DFT results

InAlSe2 (Cc, #9)
functional: PET-OMAD-S (machine-learned potential)
E_f: -0.59 eV per atom

SrCa2PbTe4 (P2/m)
functional: PBEsol
calculated widest gap in the density of states around E_F: 1.898 eV
calculated HOMO-LUMO gap: 1.898 eV